Simulation summary

When a (100) slab of BNbW (Cmcm) (6.5 Å slab) is calculated with DFT-PBEsol, the work function is 4.27 eV.

We ran DFT-PBEsol on a (110) slab of AgCa5 (P4/mmm) (8.0 Å slab) and found that its work function is 2.83 eV.

We ran DFT-HSE06 on a (100) slab of CaMnOS (Cmc21) (3.7 Å slab) (remark: not the ground state; doubtful: the cells may differ in a second way, such as a distortion that only some of them made, so their differences needn't come from the stated change) and found that its mean distance to the nearest neighbour is 2.107 Å, its distance between the film's outermost nuclei is 3.981 Å and its shortest distance between two atoms is 1.928 Å.

We ran optB88-vdW on CrRh5 (P-62m) and found that its density of states within about 0.2 eV of the Fermi level is 1.193 states/eV per atom.

We ran mBEEF on a neutral Ta vacancy (next to 4 Nb and 4 Ta) in Ta3Nb (P4/mmm) (32-atom cell) (remark: doubtful) and found that its density of states within about 0.4 eV of the Fermi level is 1.206 states/eV per atom.

When a Sb-on-Y substitution in B6Y (Pm-3m) (on 1 of 8 sublattice sites) is calculated with DFT-HSE06, the density of states within about 0.4 eV of the Fermi level is 0.172 states/eV per atom.

We ran DFT-r2SCAN on the (11-20) surface of SrCu (R-3m) (4.3 Å film) and found that its mean distance to the nearest neighbour is 2.688 Å, its distance between the film's outermost nuclei is 2.014 Å and its shortest distance between two atoms is 2.355 Å.

When a sheet of C2FKO6Pb2 (P63/mmc) (1 monolayer) is calculated with rVV10, the hole mass (harmonic mean over directions) is 1.918 m_e.